Calculated properties

Calculations on substitutional nickel on the tin site (NiSn) in cassiterite (stannic oxide) (charge -2, spin 1, about D2h symmetry, nucleus: Sn with 6 O at 2.01 to 2.09 Å, 3.68 Å from the atom with the most spin, mean of 4 alike) with PBEsol on HSE06 geometries (remark: not a gapped ground state in this method) yield a net spin within the atom's Voronoi cell of 0.001 electrons.

With HISS, we obtain for substitutional phosphorus on the silicon site next to substitutional germanium on the silicon site (PSi–GeSi) in β-trisilicon tetranitride (P6₃/m) (net magnetization 1 μB (q = -2), 0 μB (q = -3)) (remark: it has rearranged away from the named sites; one charge is never the lowest (negative U); the pair isn't bound at some charges; this method missed its lab check) a (−2/−3) charge transition level above the VBM of 5.26 eV and a (−2/−3) charge transition level below the CBM of 1.37 eV.

With rev-vdW-DF2, we obtain for Zr in place of one Ni atom 3.4 Å below the ferromagnetic Ni(100) surface a signed vertical distance of Zr above the clean slab's top atoms of -3.39 Å, an off-centre displacement of the zirconium atom of 0.06 Å, a closest zirconium–nickel contact distance of 2.51 Å, a Bader charge of the zirconium atom of 1.39 e, a slab magnetic moment change of -3.8 μB and a maximum host-atom displacement of 0.16 Å.

Calculations on substitutional sulfur on the oxygen site next to substitutional silver on the zinc site (SO–AgZn) in wurtzite zinc(II) oxide (P6₃mc) (charge 0, spin 1/2, about C3v symmetry, nucleus: O with 4 Zn at 2.01 to 2.02 Å, 2.67 Å from the atom with the most spin) with HSE yield a p-orbital spin population in the atom's PAW sphere of 0.025 electrons.

Calculations on near-interfacial H_i defect in an a-La₂O₃/a-HfO₂ stack (1.2 Å from interface 1 in a-La₂O₃, bonded to 1 O for q = +1 and to 3 La for q = -1, EF at the VBM of a-La₂O₃, relative to H₂ molecules) with HISS (remark: one site in one model; includes a wider rearrangement of the stack; the H stays a proton, with its electrons on the stack's own atoms; not converged with the cell's size; not checked against measurements) yield a formation energy (q = 0) of 0.89 eV.

Calculations on MoO₂Br₂ + 8/3 SiH₃CH₃ → MoSi₂ + 2/3 SiBr₃CH₃ + 2 CO + 7 H₂, with MoSi₂ solid and all other species gaseous with rev-vdW-DF2 (remark: this method missed its lab check, putting depositions too far uphill) yield a reaction energy from total electronic energies of 2.17 eV, a free energy of reaction, ΔGr, at 200 °C and a partial pressure of 1 bar for each gas of -1.73 eV, a free energy of reaction, ΔGr, at 300 °C and a partial pressure of 1 bar for each gas of -2.38 eV and a free energy of reaction, ΔGr, at 400 °C and a partial pressure of 1 bar for each gas of -3.06 eV.

With ωB97X-D3(BJ), we obtain for gaseous CoH(iPr-amd)⁻ (triplet, anion of: (N,N'-diisopropylacetamidinato)hydridocobalt) a Co–H distance (center to ligand) of 1.621 Å, a distance from the Co centre to the nearest ligand N atom of 2.036 Å, a longest centre–ligand distance r_max(Co–N) of 2.422 Å, a smallest H–Co–N bond angle of 134 deg, a widest H–Co–N angle of 166 deg and a N–Co–N valence angle of 59 deg.

Calculations on an O atom (bonded to 4 In; to 3 In without the defect; 3.64 Å from the defect) at an O vacancy with one H 2.6 Å away (charge -1; as H on metal; the missing O was bonded to 4 In; the metals nearest to the vacant site are In at 1.8 Å, In at 2.1 Å, In at 2.3 Å, In at 3.0 Å and In at 3.9 Å) in non-crystalline In₂O₃ with LAK on r²SCAN geometries (remark: such values missed their lab check; a learned potential made the glass; it may ionize in a larger cell; metals trap two of the electrons, and in HSE06 such forms are almost never as stable as charge +1) yield an oxygen-17 quadrupolar coupling C_Q of -2.80 MHz.

Calculations on Ge(111) terminated with 1 ML H (one per top Ge atom) and loaded with 1.6 HF/nm² (surface unit cell of 1.25 nm²) with HSE06//r²SCAN+rVV10 (remark: a rebuilt layer, which a real surface needn't reach; r2SCAN+rVV10 missed its lab check on level shifts) yield a change in vacuum level on surface modification, aligned to the potential in the slab interior of 0.60 eV.

With r²SCAN, we obtain for cobalt monoaluminide (Pm3̄m) (under uniaxial compression along [110], all other stress components relaxed) (remark: not checked against measurements; run without spin, though a magnetic state lies lower at the highest stress) an ideal compressive strength σc (first local maximum in true stress) of 33.3 GPa, an engineering compression strain ε_peak corresponding to the peak stress of 12 % and an ideal strength to Young's modulus ratio of 0.094.

Calculations on substitutional tin on the aluminum site (SnAl) in wurtzite aluminium nitride (P6₃mc) (charge 0, spin 1/2, about Cs symmetry, nucleus: Al with 4 N at 1.88 to 1.91 Å, 3.0 Å from the atom with the most spin, mean of 2 alike) with PBEsol on HSE06 geometries (remark: this charge is never the stable one) yield a ²⁷Al quadrupolar coupling constant of -2.16 MHz and a net spin within the atom's Voronoi cell of 0.021 electrons.

With r²SCAN with a full core hole, we obtain for an O atom (neighbours Zn at 1.96 Å (which has 4 O), Zn at 1.97 Å (4 O), Zn at 2.04 Å (4 O), Zn at 2.05 Å (4 O)) in a-GaZnO (Ga:Zn = 1:5) (non-defective cell, melt-quench realization 6, spectrum broadened by 1 eV, photon energies calibrated using the experimental ZnO peak) (remark: not checked against measurements; a learned potential made the glass) a maximum cross-section σ_max of the 1st of 3 O K-edge absorption peaks of 1.21 Mb, a σ_peak (O K-edge, 2nd of 3 peaks) of 0.47 Mb and a σ_peak (O K-edge XAS, peak 3 of 3) of 0.56 Mb.

Calculations on indium(III) phosphide (P6₃mc) (wurtzite, (0001)[21̄1̄0] shear, all other stress components relaxed) with r²SCAN yield a small-strain shear modulus of 28.2 GPa.

Calculations on an O vacancy with added NH near the interface of amorphous HfO2 on amorphous In2O3 (2.4 Å into the amorphous In2O3 from interface 1) with r²SCAN (remark: one site in one model; shallow levels aren't counted; the passivant doesn't stay bonded at the defect; the defect moves or rebonds away from this site; includes a wider rearrangement of the stack; a more oxidized form may be more stable) yield a stable charge state at the VBM of amorphous In₂O₃ of 6 e.

With RPBE//rev-vdW-DF2, we obtain for the reaction AlCpCl2* → AlCl2* + (Cp)* on Al/Cu-terminated θ-CuAl2(101) (remark: this method puts whole depositions too far uphill) a reaction energy with each species adsorbed separately of 0.15 eV.

Calculations on an extra Co atom in amorphous SiOₓ with x = 1.5 (charge +1, Fermi level at mid-gap, mean over cells' lowest sites) with HSE06 on r²SCAN geometries (remark: not checked against measurements; the glass is a bond-switching model; this method may prefer other sites) yield a solution energy referenced to the isolated Co atom of -0.81 eV.

With PBEsol on HSE06 geometries, we obtain for substitutional cadmium on the zirconium site (CdZr) in baddeleyite (zirconium oxide) (charge -1, spin 1/2, about C1 symmetry, nucleus: Zr with 7 O at 2.06 to 2.29 Å, 2.15 Å from the atom with the most spin) (remark: this charge is never the stable one) a ⁹¹Zr nuclear quadrupole coupling constant (NQCC) of 24.1 MHz and a net spin within the atom's Voronoi cell of -0.007 electrons.

Calculations on the formation of Ru(NH₂)₂Cl₄ from RuCl₄ and N₂H₄ by gas-phase oxidative addition with r²SCAN-D4//ωB97X-D3(BJ) (ωB97X-V for some structures) (remark: the same calculation in ωB97M-V missed its lab check on activation energies; DFT didn't confirm the whole path; a ground state's spin is unsure; spin-contaminated; a lower saddle may exist) yield a TS enthalpy at 298 K relative to separated reactants (singlet pathway, step 1 of 2) of -96.1 kJ mol⁻¹.

With r²SCAN+rVV10//rev-vdW-DF2, we obtain for the decomposition of SiH₃CH₃* to SiH₂CH₃* + H* over Ni/Si-terminated NiSi(111) in the presence of coadsorbed CH₂CHCH₂ (1.7 nm⁻²) (1.16 nm² surface supercell) (remark: not checked against measurements) a reaction energy with each species adsorbed separately of -1.36 eV.

Calculations on Zn(C₂H₅)₂ adsorbed on Mo(110) with a precoverage of 3.6 N(CH₃)₂ nm⁻² (1.12 nm² surface supercell) with rev-vdW-DF2 (remark: the layer rearranges into a higher form than its reference, and a lower one may exist; an adsorbed state may be short-lived) yield a smallest bond length between Zn of the adsorbate and Mo of the surface of 2.63 Å, a smallest bond length between C of the adsorbate and Mo of the surface of 2.49 Å, a maximum Zn-C bond length within the adsorbate of 2.10 Å and a r(C–C) within the adsorbate of 1.53 Å.

Calculations on substitutional strontium on the lanthanum site next to substitutional aluminum on the lanthanum site (SrLa–AlLa) in A-type lanthanum(III) oxide (charge 0, spin 1/2, about C1 symmetry, nucleus: La with 7 O at 2.35 to 2.76 Å, 2.75 Å from the atom with the most spin) with PBEsol on HSE06 geometries (remark: a lower, rearranged state exists; the isotropic part lacks core polarization) yield an isotropic HFCC for lanthanum-139 of -17.4 MHz and a lanthanum-139 axial hyperfine parameter b (with A∥ = a + 2b) of 0.43 MHz.

Calculations on the reaction Zn-O + H2O → Zn-OH + H-O of one molecule with one Zn-O bond in glassy ZnSnO₃ (at one typical 2.06 Å bond of the attacked ZnO5 unit, leaving-group O attached to 2 Sn and 2 Zn, its other bonds at 104°, 109° and 110° to this one) with r²SCAN+rVV10 (remark: a learned potential made the glass; other bonds change too; the energy may include a settling of the glass) yield a zero-point contribution to the precursor-state energy (referenced to the gas-phase molecule and pristine glass) of 0.08 eV and a reaction-energy zero-point correction ΔZPE (free gas and pristine glass as reference) of 0.13 eV.

Calculations on a Se vacancy with added 2 H near the interface of amorphous Al2O3 on monolayer WSe2 (1.6 Å from interface 1, on the WSe₂ monolayer side) with HSE06+D3(BJ) (remark: one site in one model) yield a spin-only total magnetic moment of the supercell, charge state 0 of 0.00 μB.

Calculations on the etch step (*Si)2(*SiH)Si(NH2) + HCl(g) → (*Si)2SiCl(NH2) + *SiH2 (HCl breaking the Si-Si dimer bond) on NH₂/H-terminated Si(100)-(2×1) (one of each per dimer, all NH₂ on one side of the row) (1.18 nm² supercell) with r²SCAN+rVV10 (remark: this method missed its lab check on barriers; a higher saddle may lie on the way; a proton is already shared or passed in the adsorbed state) yield an Ea (from the adsorbed state) of 1.47 eV.